{"formula": "Sr-Mg-Cu-Zn compound SrMgCu2Zn2", "sg": "P-3m1", "case": "(11-20) facet, slab thickness = 6.4 Å", "xc": "DFT (r2SCAN)", "computed band gap [eV]": 0.00}
{"formula": "GaAl3BAs5", "sg": "Imm2", "case": "(100) surface, 7.7 Å film", "xc": "HSEsol", "computed band gap [eV]": 1.12}
{"formula": "RbCdSbBr3Cl3", "sg": "P1", "xc": "DFT (PBEsol)", "computed band gap [eV]": 3.10}
{"formula": "Ir2AuSi2 (iridium gold silicide)", "sg": "I4/mmm", "case": "(101) facet, slab thickness = 6.9 Å", "xc": "HISS+SOC", "computed band gap [eV]": 0.00}
{"formula": "VCu3O6 (vanadium copper oxide)", "sg": "Cmc21", "xc": "hybrid DFT (HSE06)", "computed band gap [eV]": 2.49}
{"formula": "BaPdCuSi", "sg": "R3m", "case": "(11-20) surface, 6.3 Å film", "xc": "DFT (r2SCAN)", "computed band gap [eV]": 0.00}
{"formula": "ReMoS3Se", "sg": "P2/m", "case": "two-dimensional crystal, thickness 1 layer", "xc": "rev-vdW-DF2", "computed band gap [eV]": 0.00}
{"formula": "V-Ru compound V7Ru", "sg": "I4/mmm", "case": "(100) facet, slab thickness = 6.3 Å", "xc": "vdW-DF2", "computed band gap [eV]": 0.00}
{"formula": "MnFe4Ge3 (manganese iron germanide)", "sg": "Im-3m", "xc": "rVV10", "computed band gap [eV]": 0.00}
{"formula": "Zr4BTe4(010)", "sg": "C2/m", "case": "slab thickness = 5.6 Å", "xc": "hybrid DFT (HSE06)", "computed band gap [eV]": 0.00}
{"formula": "ordered AlP0.5As0.5(110)", "sg": "I-42d", "case": "slab thickness = 5.9 Å", "xc": "r2SCAN+D3(BJ)-ATM", "computed band gap [eV]": 0.63}
{"formula": "GeTe (germanium telluride)", "sg": "P4/m", "observed": "GeTe (amorphous): optical gap = 0.7 eV (amorphous)", "xc": "hybrid DFT (HSE06)", "computed band gap [eV]": 0.00}
{"formula": "Ta-Cu compound TaCu", "sg": "P4/nmm", "xc": "r2SCAN+SOC", "computed band gap [eV]": 0.00}
{"formula": "Ba-Al compound Ba2Al", "sg": "P-62m", "xc": "HSE03", "computed band gap [eV]": 0.00}
{"formula": "SrCaMg4As2P2", "sg": "Cmmm", "xc": "DFT (r2SCAN)", "computed band gap [eV]": 0.79}
{"formula": "Ru-Ir compound Ru4Ir", "sg": "R-3m", "case": "(10-11) facet, slab thickness = 6.9 Å", "xc": "hybrid DFT (HSE06)", "computed band gap [eV]": 0.00}